DFT results

## intermetallic RhPt2Bi4, (001) film, about 12 Å thick (on the ordered crystal's own axes), with Sb for the outermost Bi
MGGAC results
electronic DOS in a window of about ±0.2 eV centered on the Fermi energy: 0.531 states/eV per atom